Calculated properties

crystal & space group & case & method & remark & result & experimental value \\
\hline
1T-HfSe2 & - & H_{i}⁰ defect, under +0.8% of biaxial strain in the (0001) plane, 27-atom cell & PBE+D3(BJ) & - & calculated widest gap near the Fermi level 0.394 eV; calculated gap between filled and empty levels 0.000 eV & undoped HfSe2 (P-3m1): band gap 1.1 eV \\
ZrTi2VC4 & Pmmm & Mn_{V} defect, 1 in 4 & DFT (PBE) & - & lattice constant a 3.099 Å; lattice constant b 4.420 Å; lattice constant c 6.192 Å; mean distance from the doped site to its 6 nearest neighbours 2.142 Å; change in volume per atom -0.108 % & - \\
LaRu2Si2 & I4/mmm & (101) surface plane, 7.8 Å film & DFT (PBE) & - & mean distance to the nearest neighbour 2.521 Å; distance between the film's outermost nuclei 6.561 Å; shortest distance between two atoms 2.336 Å & - \\
Sb2STe2 & P1 & Bi_{Sb} defect (site 4 of 6), 1 in 12 & r2SCAN+rVV10 & doubtful: it includes the strain energy of another functional's geometry & substitution energy -0.29 eV & - \\